Calculated properties

According to rev-vdW-DF2, Ge4Se3Te in Cmc21 has an a-axis lattice constant of 7.967 Å, a b lattice parameter of 8.869 Å, a length of lattice vector c of 11.27 Å, a density of 5.462 g/cm³, a ⟨d_NN⟩ of 2.608 Å and a mean interlayer d-spacing of 5.637 Å.
At the PBEsol level, N substituting for Se in wurtzite ZnSe in P63mc (1 in 18) shows an a-axis lattice constant of 3.925 Å, a length of lattice vector c of 6.487 Å, a mean distance between the dopant and its 4 nearest neighbours of 1.954 Å and a change in average atomic volume of -3.669 %.
At the PBE level, a Ti substitutional on Hf (TiHf) in C14 HfOs2 (1-in-12 replacement) shows an a-axis lattice constant of 5.201 Å, a length of lattice vector c of 8.556 Å, a mean distance between the dopant and its 16 nearest neighbours of 3.067 Å and a change in average atomic volume of -0.453 %.
According to PBEsol, Nb6AlAs in Pm-3 has an a-axis lattice constant of 5.111 Å.